compound; space group; theory; result
VCuNi; P6̄m2; vdW-DF; "electronic DOS in a window of about ±0.2 eV centered on the Fermi energy 0.950 states/eV per atom; average Fermi velocity 2.852 10⁵ m/s"
YNiAl₅; P4/mmm; HSE06; electronic DOS in a window of about ±0.2 eV centered on the Fermi energy 0.268 states/eV per atom